DFT results

Compound	Space group	Theory	Result
Ti5Ru	P63/mmc	r²SCAN	unscreened plasma frequency 2.14 eV; root-mean-square Fermi velocity 1.74 ×10⁵ m/s; bulk resistivity × electron mean free path 20.2 ×10⁻¹⁶ Ω m²; minimum plasma frequency 2.09 eV; max. plasma freq. 2.24 eV; ρ_0λ along the best axis 18.7 ×10⁻¹⁶ Ω m²
NbPd4Pt2	P1, no. 1	r²SCAN	mean Bader basin volume V_Bader of Nb 12.1 Å³; mean Bader basin volume V_Bader of Pd 15.3 Å³; mean Bader basin volume V_Bader of Pt 17.2 Å³
HfZrCu2Ga2	P-6m2, no. 187	r²SCAN	unscreened plasma frequency 2.71 eV; root-mean-square Fermi velocity 4.63 ×10⁵ m/s; bulk resistivity × electron mean free path 33.4 ×10⁻¹⁶ Ω m²; minimum plasma frequency 2.03 eV; max. plasma freq. 3.00 eV; ρ_0λ along the best axis 28.4 ×10⁻¹⁶ Ω m²
Ca2SnSe3	Immm, no. 71	r2SCAN+rVV10	Pugh's ratio B/G 1.68; P-wave velocity V_P 4.61 km s⁻¹; shear wave velocity 2.65 km s⁻¹; average sound speed v_avg 2.95 km s⁻¹; Debye temperature 295 K; minimum lattice thermal conductivity κ_min 0.62 W/(m·K)
La4SnBiN	Cmcm, no. 63	r2SCAN+rVV10	electric field gradient V_zz at N 2.71 ×10²¹ V/m²; asymmetry parameter of the electric field gradient at N 0.08; magnitude of C_Q(N) 1.34 MHz; highest zero-field quadrupole resonance frequency of the N nuclei 1.03 MHz
FeTaSe3	Cmc2_1, no. 36	HSE06	theoretical band gap 0.08 eV
Li2AgPb	F-43m, no. 216	r²SCAN	R at λ = 450 nm 38 %; R at λ = 550 nm 11 %; R at λ = 633 nm 62 %; R at λ = 650 nm 68 %
Ba2Pd4InSb3	P-4m2	r²SCAN	bulk resistivity times mean free path along the axis where the product is largest 38.0 ×10⁻¹⁶ Ω m²
ThRhAs	P6_3mc, no. 186	HSE06	theoretical E_g (with SOC) 0.00 eV
PbAcO2Cl	I4mm, no. 107	r2SCAN+rVV10	m*_DOS (electrons) 0.73 m0; effective DOS N_c (T = 300 K) 1.6e+19 cm^-3; energy separation between the two lowest conduction bands 1.75 eV; valence-band hole effective mass 1.6 m0; effective hole mass for density of states calculations 4.1 m0; effective DOS N_v (T = 300 K) 2.1e+20 cm^-3
Ba3ZnTe2O9	P-3m1	r²SCAN	average Bader charge of Ba 1.61 e; average Bader charge of Zn 1.41 e; average Bader charge of Te 2.76 e; average Bader charge of O -1.31 e
Ta4Ir	I4/m, no. 87	r²SCAN	unscreened plasma frequency 4.88 eV; root-mean-square Fermi velocity 5.30 ×10⁵ m/s; bulk resistivity × electron mean free path 12.3 ×10⁻¹⁶ Ω m²; minimum plasma frequency 4.80 eV; max. plasma freq. 5.04 eV; ρ_0λ along the best axis 11.7 ×10⁻¹⁶ Ω m²